CoMoGe2 [P21], +1% uniaxial strain along [010] / PBEsol / maximum distance from Co to its first-shell neighbors 3.035 Å / average lateral strain -0.322 %
Co2Al5 [C2/m], +0.8% biaxial strain in the (100) plane / LDA / maximum distance from Co to its first-shell neighbors 2.691 Å / lattice strain perpendicular to the (100) planes -0.682 %
MnFe$_{2}$Co$_{2}$ intermetallic [#44], -1% uniaxial strain along [100] / PBEsol (remark: doubtful) / maximum distance from Co to its first-shell neighbors 2.441 Å / average lateral strain -0.255 %
chromium cobalt bromide (CrCoBr$_{4}$) [#65], at 6 GPa / PBEsol / maximum distance from Co to its first-shell neighbors 2.448 Å / volume change -9.421 %
monoclinic CoSb2 [P21/c], +3% biaxial strain in the (001) plane / PBEsol / maximum distance from Co to its first-shell neighbors 2.625 Å / lattice strain perpendicular to the (001) planes -1.783 %
MnCoPt$_{2}$ intermetallic [#47], -1.2% uniaxial strain along [100] / PBEsol / maximum distance from Co to its first-shell neighbors 2.695 Å / average lateral strain 0.300 %
vanadium cobalt silicide (VCoSi) [#62], -2% biaxial strain in the (100) plane / PBE / maximum distance from Co to its first-shell neighbors 2.300 Å / lattice strain perpendicular to the (100) planes 1.780 %
CoAgTe4 [P2/m], -0.75% biaxial strain in the (001) plane / rev-vdW-DF2 / maximum distance from Co to its first-shell neighbors 2.576 Å / lattice strain perpendicular to the (001) planes 0.604 %